DFT results

crystal, system, theory, remark, highest occupied level of the slab's upper half (relative to vacuum) [eV], lowest unoccupied level of the slab's upper half (relative to vacuum) [eV]
"initially bare AlN(10-10) after substitution of 3.2 N per nm², each by 3 Br", surface area of 0.93 nm² per cell, HSE06//r2SCAN+rVV10, "a rebuilt layer, which a real surface needn't reach", -7.08, -2.68
"hydroxylated MgO(111), with 13.1 bridging OH per nm²", surface area of 0.92 nm² per cell, HSE06//r2SCAN+rVV10, -, -4.51, -0.66
"HBr-adsorbed α-quartz SiO₂(0001) (3.5 molecules/nm², initially bare with Si–O–Si termination)", surface area of 1.44 nm² per cell, HSE06//r2SCAN+rVV10, "a rebuilt layer, which a real surface needn't reach", -8.11, -1.48
"hydroxylated β-Ga2O3(010), with 5.8 terminal OH and 5.8 bridging OH per nm², after replacing 0.7 OH per nm² by F", 1.37 nm² cell, r2SCAN+rVV10, -, -7.18, -3.71
"hydroxylated anatase TiO2(001), with 4.7 terminal OH per nm², after replacing 4.7 OH per nm² by Br", 1.28 nm² cell, HSE06//r2SCAN+rVV10, -, -8.01, -5.47
(0001) surface of α-Al₂O₃ with 7.3 HCl per nm² adsorbed on the clean surface, surface area of 1.37 nm² per cell, r2SCAN+rVV10, "a rebuilt layer, which a real surface needn't reach", -8.31, -2.61
"GaN(0001), with OH on three in four of the top Ga atoms and H2O on the rest, after replacing 2.9 OH per nm² by F", 1.05 nm² cell, HSE06//r2SCAN+rVV10, the polar slab has an unscreened field; the starting surface has a lower form, -7.60, -3.37
"initially bare amorphous InGaZnO4, after adsorbing 6.0 HF per nm²", 1.16 nm² cell, r2SCAN+rVV10, "a rebuilt layer, which a real surface needn't reach; one patch of a glass that a learned potential made", -6.65, -4.38